Simulation summary

## ZnGaInO4 (space group P2/m, No. 10), pair made of interstitial oxygen and indium-site tin (O_i–Sn_In), Ga and Zn ordered in rows, charge +1, on the In site with 6 O at 2.15 to 2.21 Å and the O site with 1 Ga at 1.94 Å and 3 In at 2.21 to 2.23 Å, atom: O with 1 O at 1.45 Å, 1 Sn at 2.06 Å and 1 In at 2.14 Å, bonded to the defect's own O
r2SCAN ΔSCF results
remark: such values missed their lab check
O 1s XPS chemical shift vs. the equivalent site in the defect-free crystal: 2.42 eV
O 1s core-level binding energy shift relative to the average over O sites in the perfect crystal: 2.31 eV
initial-state contribution to the O 1s core-level shift relative to the same site in the perfect crystal: 2.06 eV
screening contribution to the O 1s binding-energy shift with respect to the corresponding site in the pristine crystal: 0.36 eV